[DFT (r2SCAN)] FeLi3O3 (space group No. 62): largest local magnetic moment (spin contribution) = 3.880 Bohr magnetons
[DFT (PBEsol)] O4VZr (space group No. 115): largest local magnetic moment (spin contribution) = 1.035 Bohr magnetons